formula & symmetry & system & functional & result \\
\hline
Zr2V3IrGa2 & Imm2 & - & DFT-HSE06 & density of states N(E) averaged over approximately EF ± 0.4 eV 0.523 states/eV per atom; spin polarization near the Fermi level -4.87 %; highest spin moment of any atom 2.290 Bohr magnetons \\
Ca6YSe8 & No. 139 & Hf on the Ca site (Hf_Ca), 1 in 12 & r2SCAN+SOC & density of states N(E) averaged over approximately EF ± 0.4 eV 0.001 states/eV per atom \\
Ca2MgPd4Sb3 & P-4m2 & Sr substituting for Ca, 1 in 8 & DFT-PBEsol & density of states N(E) averaged over approximately EF ± 0.4 eV 0.468 states/eV per atom \\
HfZr2Se2Te4 & P1 & As substituting for Te (site 1 of 4), 1 in 16 & MGGAC & density of states N(E) averaged over approximately EF ± 0.4 eV 0.150 states/eV per atom \\
Y6BSe3S2 & C2/m & - & DFT-r2SCAN & density of states N(E) averaged over approximately EF ± 0.4 eV 0.336 states/eV per atom \\
TaCr5 & No. 65 & - & HSE12s & density of states N(E) averaged over approximately EF ± 0.4 eV 0.426 states/eV per atom \\
ScHf5N6 & No. 12 & neutral antisite Sc on the Hf sublattice (Sc_Hf) (site 1 of 3), 36-atom cell & DFT-HSE06 & density of states N(E) averaged over approximately EF ± 0.4 eV 0.246 states/eV per atom \\
Ta2NbVN4 & Pmm2 & neutral Nb vacancy, 32-atom cell & DFT-HSE06 & density of states N(E) averaged over approximately EF ± 0.4 eV 0.144 states/eV per atom; spin polarization near the Fermi level 17.19 %; total spin magnetic moment of the cell 1.945 Bohr magnetons; highest spin moment of any atom 0.920 Bohr magnetons \\